Computed values

## Y3Pt7Cu2 (R-3m)
r2SCAN results
reflectance at a wavelength of 450 nm: 61 %
reflectance at a wavelength of 550 nm: 59 %
reflectance at a wavelength of 633 nm: 59 %
reflectance at a wavelength of 650 nm: 59 %

## EuNbO3 (No. 74)
r2SCAN results
Eu 5d electron count per atom (filled states): 0.8
Eu 5d-band center vs. EF (occupied states): -6.43 eV
Eu 4f electron count per atom (filled states): 6.9
Eu 4f-band center vs. EF (occupied states): -0.64 eV
Nb 4d electron count per atom (filled states): 2.9
Nb 4d-band center vs. EF (occupied states): -5.45 eV

## Eu2YbCoC4 (No. 12)
r2SCAN results
nearest-neighbour C–C distance: 1.31 Å
closest Co–C contact distance: 1.82 Å
closest Eu–C contact distance: 2.60 Å
closest Yb–C contact distance: 2.65 Å

## Au6GaSn (No. 148)
r2SCAN results
remark: metallic, and in good metals electrons carry most of the heat
Pugh's ductility index (B/G): 5.94
vl: 2.92 km/s
vt: 1.08 km/s
average speed of sound: 1.23 km/s
Debye temp.: 138 K
κ_min: 0.40 W m⁻¹ K⁻¹

## NiPd2Te4 (C2/m)
r2SCAN results
interband contribution to ε2 at 3 eV: 7.9
interband contribution to ε2 at 5 eV: 5.2

## Sc5MgPd4 (No. 123)
r2SCAN results
hyperbolic window width: 0.00 eV
avg. Im ε_inter for λ from 800 to 2500 nm: 19

## Sr4GeSb (No. 15)
r2SCAN results
magnetization: 0.015 T
spin polarisation P(EF): -64 %

## PbPtI6 (C2/m)
r2SCAN+rVV10 results
Pb 6s electron count per atom (filled states): 2.0
mean energy of the filled lead 6s states measured from the valence band edge: -7.24 eV
Pb 6p electron count per atom (filled states): 1.6
Pt 5d electron count per atom (filled states): 8.5
mean energy of the filled platinum 5d states measured from the valence band edge: -3.72 eV
I 5p electron count per atom (filled states): 5.1

## Hg2CdSe3 (No. 9)
HSE06 results
computed Eg^dir: 0.37 eV
computed Eg^SOC: 0.25 eV
computed minimum direct band gap with spin-orbit coupling: 0.25 eV

## Hf6FeSn2 (P-62m)
r2SCAN results
volume per atom: 21 Å^3/atom

## C8H6CdClN3O3S (P21)
r2SCAN+rVV10 shifted to the HSE06 gap results
refractive index nb at 589 nm: 1.72
refractive index at 589 nm at 37° to the c axis: 1.76
principal refractive index at 589 nm (46° from a): 1.92

## RhIr2Pd (No. 166)
r2SCAN results
product of resistivity and electron mean free path along the least favourable axis: 6.08 ×10⁻¹⁶ Ω m²

## CrTi3Sn2(PO4)6 (No. 146)
r2SCAN+U results
magnitude of ms(Cr) with SOC: 2.39 μB
total spin magnetization with SOC: 4.00 μB per formula unit

## Pd2CuAg (No. 123)
r2SCAN results
remark: metallic, and in good metals electrons carry most of the heat
Pugh's ductility index (B/G): 3.22
vl: 4.49 km/s
vt: 2.10 km/s
average speed of sound: 2.37 km/s
Debye temp.: 288 K
κ_min: 0.81 W m⁻¹ K⁻¹

## SbAs2P (No. 160)
r2SCAN+rVV10 results
As 4p electron count per atom (filled states): 3.2
As 4p-band center vs. EF (occupied states): -4.25 eV
P 3p electron count per atom (filled states): 3.5
P 3p-band center vs. EF (occupied states): -4.21 eV

## C5H4MnN2O5 (P21)
HSE06 results
computed energy gap: 3.5 eV